| crystal | system | method | remark | dissociation energy into 2 separate interstitial H atoms 3.8 Å into amorphous HfO2 (positive if bound), Fermi level at the valence band maximum of amorphous InGa3Zn2O8 [eV] | dissociation energy into 2 separate interstitial H atoms 3.8 Å into amorphous HfO2 (positive if bound), Fermi level at midgap in amorphous InGa3Zn2O8 [eV] | energy gained by binding 2 separate interstitial H atoms from 3.8 Å into a-HfO2 (positive if bound), E_F at the bottom of the a-InGa3Zn2O8 conduction band [eV] |
|---|---|---|---|---|---|---|
| complex of one oxygen vacancy and 2 hydrogen atoms near the a-HfO2/a-InGa3Zn2O8 interface | d_int = 0.1 Å (in a-HfO2, from interface #2) | HSE06 hybrid DFT | one site in one model; the defect moves or rebonds away from this site; a lower structure may be missing; the passivant doesn't stay bonded at the defect; includes a wider rearrangement of the stack; not checked against measurements | -0.90 | -0.90 | -0.90 |